First-principles data

With r2SCAN, we obtain for In5GaP4Sb2 (C222) (+1% uniaxial strain along [010]) (remark: without LO-TO splitting) a highest Γ-point phonon frequency of 326 cm^-1.
With rVV10, we obtain for HfZrTiSe6 (Cm) an enthalpy of formation of -1.21 eV/atom.
With MACE-MPA-0 (machine-learned potential), we obtain for NaCaMgInBr6 (R3) an incompressibility of 22 GPa.
With PBEsol, we obtain for SrMgSb (I4/mmm) (at 2 GPa) (remark: without LO-TO splitting) a highest Γ-point phonon frequency of 240 cm^-1.
Calculations on Ti2GaSb3 (P-4m2) with LAK yield an enthalpy of formation of -0.28 eV/atom.
Calculations on InAl4P4Sb (R3m) with BEEF-vdW yield an enthalpy of formation of -0.40 eV/atom.
With MACE-MPA-0+D3(BJ) (machine-learned potential), we obtain for Cs2Bi2O5 (P1) (-0.75% uniaxial strain along [100]) a V/N of 22.6 Å3/atom.
Calculations on K2ThI6 (P-31m) with PET-OMat-S+D3(BJ) (machine-learned potential) yield an enthalpy of formation of -1.64 eV/atom.
Calculations on tetraarsenic triselenide (R-3m) (at 3 GPa) with r2SCAN+D3(BJ) (remark: without LO-TO splitting) yield a highest Γ-point phonon frequency of 281 cm^-1.
Calculations on Sc2SbSe (R3m) with LDA yield a calculated bandgap energy of 0.00 eV.
Calculations on Pb2Sn2Se2TeS (Cm) (-1.6% uniaxial strain along [010]) with PET-OMAD-S (machine-learned potential) yield an elastic strain energy of 0.914 meV atom⁻¹ and a uniaxial stress (tension positive) of -0.666 GPa.
With r2SCAN, we obtain for WMoPt4 (P4/mmm) (+2.4% uniaxial strain along [001]) (remark: doubtful) an elastic strain energy of 8.096 meV atom⁻¹.
Calculations on SrAg2Sn3 (P6/mmm) with MACE-MPA-0 (machine-learned potential) yield an enthalpy of formation of -0.23 eV/atom.
With r2SCAN, we obtain for CsRbPb2Br6 (Pmn21) a relative permittivity εr (electronic contribution, averaged over directions) of 3.668 and a directionally averaged long-wavelength refractive index of 1.915.
Calculations on Ca2SnSiAs4 (I-4) with PET-OMAD-S (machine-learned potential) yield a V/N of 26.0 Å3/atom.
With LDA, we obtain for TaNbNi2Ga2 (P-4m2) a V/N of 14.9 Å3/atom.
Calculations on Rh3Ga (P63/mmc) with PET-MAD-S 1.6 (machine-learned potential) yield a V/N of 13.8 Å3/atom.
With PBEsol, we obtain for Ag2ScBO4 (I-4) a calculated bandgap energy of 0.81 eV.
Calculations on Ba2RuZnO6 (Fm-3m) (-2% uniaxial strain along [111]) with CHGNet 0.3.0 (machine-learned potential) (remark: not the ground state) yield a V/N of 13.6 Å3/atom.
With PBEsol, we obtain for BaPtNiAs2 (I-4m2) an enthalpy of formation of -0.67 eV/atom.
Calculations on OsAgO4 (I-4) with HSE06 (remark: doubtful: it includes the strain energy of another functional's geometry) yield an enthalpy of formation of -0.47 eV/atom.
With HISS, we obtain for Hg3ZnS4 (Amm2) (at 2 GPa) a calculated bandgap energy of 1.40 eV.
With r2SCAN, we obtain for SrIn4Bi2 (C2/m) (on the lattice of BaIn4Bi2) (remark: without LO-TO splitting) a highest Γ-point phonon frequency of 120 cm^-1.
With WC, we obtain for CsRb3K2As2 (P3m1) a N(E) within ~0.2 eV of EF of 0.592 states/eV per atom.
With HSE06, we obtain for Ba3CaTe4 (Cmmm) a calculated min. direct gap of 2.302 eV.
With LDA, we obtain for W2CuPd3 (Pmm2) a N(E) within ~0.2 eV of EF of 0.564 states/eV per atom.
With PBEsol, we obtain for Ti2ZnGa3 (R-3m) (on the lattice of Zr2ZnGa3) a (ρλ)_c of 24.04 10⁻¹⁶ Ω m².
Calculations on Hg2Zn2SeS3 (C2) with r2SCAN yield an enthalpy of formation of -0.59 eV/atom.
Calculations on TiRh4 (I4/m) with PET-MAD-S 1.6 (machine-learned potential) yield a V/N of 14.1 Å3/atom.
With r2SCAN, we obtain for Al5N2PAs2 (R3m) (at 2 GPa) a change in cell volume of -1.884 %.
Calculations on Ba2AgP (R3m) with r2SCAN (remark: doubtful) yield a mh* (harmonic average over directions) of 1.082 m_e.
Calculations on NiPdAg2O4 (P2/m) with r2SCAN (remark: doubtful: the gap is so narrow that the bands may be crossed or inverted) yield a calculated bandgap energy of 0.12 eV.